{"formula": "fluorinated anatase TiO2(101), with 5.2 terminal F and 5.2 bridging F per nm²", "case": "etch step *TiF + *O + HF(g) + HF(g) → *TiF-F + *O-H + HF(g), where F is shared with Ti (HF splitting its H-F bond over TiF and O, with a second HF as the proton's relay), at a site with one Ti that starts bonded to O at 1.86, O at 1.93, O at 1.93, O at 1.96, O at 2.00 and F at 1.98 Å, 1.16 nm² cell", "xc": "rev-vdW-DF2//r2SCAN+rVV10", "remark": "not checked against measurements", "activation barrier relative to the adsorbed reactants [eV]": 0.93, "transition-state energy minus the sum of the isolated reactant energies [eV]": 0.35, "energy barrier for the back reaction from the adsorbed product complex [eV]": 0.08, "largest forward energy span between any two states of the reaction profile, including desorption [eV]": 1.18}
{"formula": "Ge(100)-(2×1):Cl with one Cl per dimer atom", "case": "etch step (*Ge)2(*GeCl)GeCl + HF(g) → (*Ge)2GeClF + *GeHCl (HF breaking the Ge-Ge dimer bond), 1.28 nm² surface cell", "xc": "r2SCAN+rVV10", "remark": "this method missed its lab check on barriers", "activation barrier relative to the adsorbed reactants [eV]": 1.56, "largest energy rise from any state to a later one on the reaction profile (overall barrier) [eV]": 1.56}
{"formula": "hydroxylated rutile SnO2(110), with 4.7 terminal OH and 4.7 bridging OH per nm²", "case": "reaction O-Sn(tBu)(NMe2)2* + H2O → O-Sn(tBu)(NMe2)(OH)* + HNMe2 (co-reactant's ligand exchange; following O-H* + Sn(tBu)(NMe2)3 → O-Sn(tBu)(NMe2)2* + HNMe2; the grafted Sn is bonded to one O of the surface), 1.29 nm² cell", "xc": "RPBE//r2SCAN+rVV10", "remark": "r2SCAN+rVV10 missed its lab check on barriers; a lower path may exist; sensitive to the slab's thickness", "activation barrier relative to the adsorbed state [eV]": 0.57, "ΔE‡ measured from the infinitely separated reactants [eV]": 0.40}
{"formula": "SnF4(001)", "case": "ligand transfer F* + TiCl4 → Cl* + TiFCl3, which hands Cl to a top Sn atom (originally bonded to 6 F; already with 1 Cl in place of as many F), 1.65 nm² surface cell", "xc": "ωB97M-V//r2SCAN+rVV10", "remark": "r2SCAN+rVV10 missed its lab check on barriers; a lower path may exist; the saddle may be that of another motion", "activation barrier relative to the adsorbed state [eV]": 0.71, "relative energy of the transition state, with the separated reactants as zero [eV]": 0.29, "energy barrier of the back reaction from the adsorbed products [eV]": 0.08}